DFT-PBEsol gives Sb substituting for Ti in Zn2TiO4 (space group P4322) (1 in 4) (remark: doubtful: two programs disagree under PBEsol) a substitutional energy of 5.7 eV.
PW91 gives ordered PtPdTe3.75S0.25 (space group P3m1, #156) an average DOS within approximately ±0.4 eV of the Fermi level of 0.440 states/eV per atom.
LAK predicts that a sheet of MoSSe (space group Pm) (2 layers) (remark: doubtful) has an ionization potential (IP) of 5.4 eV.
PET-OMAD-S (machine-learned potential) predicts that ordered PtGe0.5Si0.5 (space group P21/m, #11) has a Voigt–Reuss–Hill shear modulus of 56.91 GPa and an E_VRH of 153.7 GPa.
DFT-PBE predicts that the (110) facet of Na4H3F (space group P4/mmm, #123) (thickness t = 9.5 Å) has an E_vac − E_CBM of 0.6 eV.
PBE+D3(BJ) predicts that SnMoS4 (space group Cm, #8) has a volume of 20 Å³/atom.
PET-OMat-S+D3(BJ) (machine-learned potential) predicts that a sheet of γ-GaSe (space group R3m) (3 layers) has a cleavage energy Ecl of 0.3 J m-2.
r2SCAN+D3(BJ) predicts that a two-dimensional structure of ordered MoS1.25Se0.25Te0.5 (space group Cm, #8) (layer count 1) has a cleavage energy Ecl of 0.4 J m-2.
PET-MAD-S 1.6+D3(BJ) (machine-learned potential) predicts that WMoS3Se (space group Cm) has a formation energy from the elements of -1.0 eV per atom.
DFT-PBE predicts that TiTaO4 (space group I-4m2, #119) has an a-axis length of 3.933 Å, a lattice constant c of 9.862 Å, a D_calc of 6.374 g cm⁻³, an avg. NN distance rNN of 2.008 Å and a minimum atomic pair distance r_min of 2.002 Å.
DFT-r2SCAN gives a neutral Cl vacancy defect (VCl) in a sheet of TiAsCl (calculated in a cell of 36 atoms) (remark: doubtful: the moment doesn't fit the electron count, so bands are partly filled on this k-mesh) a net spin magnetic moment per cell of 0.876 Bohr magnetons and a maximum atom-resolved spin moment of 0.086 Bohr magnetons.
DFT-PBEsol predicts that a (110) film of SiO2 (about 11 Å thick, with S for the outermost O) has an avg. NN distance rNN of 1.656 Å, a z_max − z_min of the atomic positions of 11.23 Å and a dNN between a substituted site and the rest of the film of 1.937 Å.